We ran r2SCAN on B2Be3Li2O8Zn (space group No. 81) and found that its strain at the best match to Ge(001) that keeps its symmetry is 2.1 %, its strain at the best simple match to Ge(001) that keeps its symmetry is 2.1 % and its strain at the best simple match to Ge(001) is 2.1 %.